formula, space group, method, DOS at the Fermi level (SOC included) [per eV per atom]
InZn₂Ta, P4/mmm, r²SCAN, 0.22
Al₂AuPd₈, C2/m, r²SCAN, 0.42